Calculated properties

At the GLLB-SC level, CaPbB4C4(100) surface in I422 (8.1 Å thick) shows a theoretical E_g of 1.2 eV. According to HSE06@PBE, InAlO3(010) surface in Cc (9.2 Å thick) has a theoretical E_g of 3.7 eV.